DFT results

the gas-phase dissociative ionization e⁻ + n-C3F7OCF=CF2 → CF3CF2CFOCFCF2 + F⁺ + 2 e⁻ (parent molecule: perfluoro(propyl vinyl ether)) was studied in PBE0-D3(BJ)//ωB97X-D3(BJ), where its thermochemical onset at 0 K equals 22.40 eV.
the gas-phase dissociative ionization e⁻ + SnCl2(OMe2) → SnCl(OMe2) + Cl⁺ + 2 e⁻ was studied in r2SCAN-D4//ωB97X-D3(BJ) (remark: not checked against measurements), where its thermochemical onset at 0 K equals 17.17 eV.
the gas-phase dissociative electron attachment e⁻ + SiH2(OSiMe3) → SiH2 + OSiMe3⁻ was studied in CCSD(T)//ωB97X-D3(BJ) (remark: not checked against measurements), where its thermochemical onset at 0 K equals 1.49 eV.
the gas-phase ion-pair formation e⁻ + BH(NEtMe) → BH⁻ + NEtMe⁺ (rearranged) + e⁻ was studied in CCSD(T)//ωB97X-D3(BJ) (remark: not checked against measurements), where its thermochemical onset at 0 K equals 9.63 eV.
Within r2SCAN-D4//ωB97X-D3(BJ), the gas-phase ion-pair formation e⁻ + SiF2(OH) → SiF2⁺ + OH⁻ + e⁻ (remark: not checked against measurements) is found to have a thermochemical onset at 0 K of 12.47 eV.
Within B2GP-PLYP-D3(BJ)//ωB97X-D3(BJ), the gas-phase dissociative electron attachment e⁻ + SnMe3(CH2Ph) → SnMe2(CH2Ph) + CH3⁻ (remark: not checked against measurements) is found to have a thermochemical onset at 0 K of 2.92 eV.
Within ωB97M-V//ωB97X-D3(BJ), dissociative electron attachment to gas-phase WO2Cl yielding WO2⁻ + Cl (remark: not checked against measurements) is found to have a thermochemical onset at 0 K of 2.67 eV.
the gas-phase dissociative ionization e⁻ + CClI → CCl⁺ + I + 2 e⁻ was studied in B2GP-PLYP-D3(BJ)//ωB97X-D3(BJ) (remark: this method's mean absolute error is over its lab check's limit), where its thermochemical onset at 0 K equals 10.77 eV.
the gas-phase ion-pair formation e⁻ + CH2(SiMe3)2 → (CH3)3SiCHSi(CH3)3⁺ (rearranged) + H⁻ + e⁻ (parent molecule: bis(trimethylsilyl)methane) was studied in r2SCAN-D4//ωB97X-D3(BJ) (remark: not checked against measurements), where its thermochemical onset at 0 K equals 9.44 eV.
Within ωB97M-V//ωB97X-D3(BJ), the gas-phase dissociative electron attachment e⁻ + AlFI2 → AlFI⁻ + I (remark: not checked against measurements) is found to have a thermochemical onset at 0 K of 0.85 eV.
SiF⁻ formation through loss of neutral SiH3O in DEA to gaseous SiF(OSiH3) was studied in CCSD(T)//ωB97X-D3(BJ) (remark: not checked against measurements), where its thermochemical onset at 0 K equals 4.91 eV.
the gas-phase dissociative electron attachment e⁻ + hfac → CF3C(O)CHCO⁻ + CF3 (parent molecule: the neutral radical of the hexafluoroacetylacetonato ligand) was studied in B2GP-PLYP-D3(BJ)//ωB97X-D3(BJ) (remark: not checked against measurements), where its thermochemical onset at 0 K equals -0.48 eV.
the gas-phase dissociative ionization e⁻ + ZnEt2(NH3) → ZnEt2⁺ + NH3 + 2 e⁻ was studied in B2GP-PLYP-D3(BJ)//ωB97X-D3(BJ) (remark: not checked against measurements), where its thermochemical onset at 0 K equals 8.39 eV.
Within r2SCAN-D4//ωB97X-D3(BJ), the gas-phase dissociative ionization e⁻ + ZrF4(NCMe) → ZrF4⁺ + MeCN + 2 e⁻ (NCMe: acetonitrile) (remark: not checked against measurements) is found to have a thermochemical onset at 0 K of 14.21 eV.
Within ωB97M-V//ωB97X-D3(BJ), the gas-phase ion-pair formation e⁻ + Ru(EtCp)Et(CO) → RuEt(CO)⁺ (rearranged) + EtCp⁻ + e⁻ (remark: not checked against measurements; a ground state's spin is unsure) is found to have a thermochemical onset at 0 K of 9.39 eV.
the gas-phase dissociative electron attachment e⁻ + B(NMe3) → B⁻ + NMe3 was studied in B2GP-PLYP-D3(BJ)//ωB97X-D3(BJ) (remark: not checked against measurements), where its thermochemical onset at 0 K equals 0.68 eV.
Within CCSD(T)//ωB97X-D3(BJ), the reaction HfBr3(g) + e⁻ → HfBr2⁺(g) + Br⁻(g) + e⁻ (remark: not checked against measurements) is found to have a thermochemical onset at 0 K of 8.66 eV.
Within PBE0-D3(BJ)//ωB97X-D3(BJ), the gas-phase dissociative electron attachment e⁻ + GeMe(OH)2 → GeMe(OH) + OH⁻ (remark: not checked against measurements) is found to have a thermochemical onset at 0 K of 1.17 eV.
Within CCSD(T)//ωB97X-D3(BJ), the gas-phase dissociative ionization e⁻ + Hf(MeCp) → Hf⁺ + MeCp + 2 e⁻ (remark: not checked against measurements; spin-contaminated; an atom's spin-orbit lowering may be too small) is found to have a thermochemical onset at 0 K of 10.77 eV.
the gas-phase ion-pair formation e⁻ + CF2Br → CF2⁺ + Br⁻ + e⁻ was studied in PBE0-D3(BJ)//ωB97X-D3(BJ) (remark: not checked against measurements), where its thermochemical onset at 0 K equals 9.59 eV.
Within ωB97M-V//ωB97X-D3(BJ), the gas-phase dissociative electron attachment e⁻ + SbBr2(NH2) → SbBr2⁻ + NH2 (remark: not checked against measurements; a ground state's spin is unsure) is found to have a thermochemical onset at 0 K of 0.82 eV.
the gas-phase dissociative ionization e⁻ + V(O)H → VH + O⁺ + 2 e⁻ was studied in CCSD(T)//ωB97X-D3(BJ) (remark: not checked against measurements; some of this molecule's thresholds have a large triples correction), where its thermochemical onset at 0 K equals 20.16 eV.
Within PBE0-D3(BJ)//ωB97X-D3(BJ), the reaction GeH(SiH3)(g) + e⁻ → Ge(SiH3)⁺(g) + H⁻(g) + e⁻ (remark: not checked against measurements) is found to have a thermochemical onset at 0 K of 9.76 eV.
the gas-phase dissociative ionization e⁻ + SiH3(CH2tBu) → SiH3⁺ + CH2tBu + 2 e⁻ was studied in PBE0-D3(BJ)//ωB97X-D3(BJ) (remark: not checked against measurements), where its thermochemical onset at 0 K equals 11.69 eV.